WSi₂(001)/Sc₂S₃(001) / r²SCAN+rVV10 (remark: this method failed a lab check: work of separation) / ideal work of separation: 1.06 J/m^2
Hf-terminated SrHfO₃(101) with a Pt(111) overlayer / r²SCAN+rVV10 (remark: this method failed a lab check: a work of adhesion's change between two substrates) / ideal work of separation: 1.47 J/m^2 / interfacial work of adhesion (bounded above by 2γ of the metal): 1.47 J/m^2 / contact angle: 108 degrees
YP(100)/TiAl(110) / r²SCAN+rVV10 / ideal work of separation: 2.16 J/m^2 / shortest interfacial contact distance: 2.50 Å / ΔΦ (YP relative to TiAl): -0.13 eV
W₂C(010)/ZrS₃(001) / r²SCAN+rVV10 (remark: this method failed a lab check: work of separation) / ideal work of separation: 2.56 J/m^2
Ga₂AsP(100) [zincblende (110)]/AuBr(001) / r²SCAN+rVV10 / ideal work of separation: 0.19 J/m^2 / shortest interfacial contact distance: 3.28 Å / interfacial dipole shift: 0.05 eV
TiN(100)/RbLuSe₂(101̄4) / r²SCAN+rVV10 (remark: this method failed a lab check: work of separation) / ideal work of separation: 0.74 J/m^2
Hf-terminated SrHfO₃(101) with a Pb(111) overlayer / r²SCAN+rVV10 (remark: this method failed a lab check: a work of adhesion's change between two substrates) / ideal work of separation: 0.60 J/m^2 / interfacial work of adhesion (bounded above by 2γ of the metal): 0.60 J/m^2 / contact angle: 74 degrees
CuPN₂(110)/LiI(110) / r²SCAN+rVV10 / ideal work of separation: 0.49 J/m^2 / shortest interfacial contact distance: 1.95 Å / interfacial dipole shift: 0.53 eV
Cu₃Al(001)/Ge₂Sb₂Te₅(0001) / r²SCAN+rVV10 (remark: this method failed a lab check: work of separation) / ideal work of separation: 0.85 J/m^2
Rh(110)/AlP(110) / r²SCAN+rVV10 (remark: this method failed a lab check: work of separation) / ideal work of separation: 3.59 J/m^2
Sr₂PdO₃(001)/BaCu₄S₃(010) / r²SCAN+rVV10 / ideal work of separation: 0.79 J/m^2 / shortest interfacial contact distance: 2.49 Å / interfacial dipole shift: -0.28 eV
LaS(100)/NbPd₃(001) / r²SCAN+rVV10 / ideal work of separation: 2.03 J/m^2 / shortest interfacial contact distance: 2.60 Å / ΔΦ (LaS relative to NbPd₃): -2.38 eV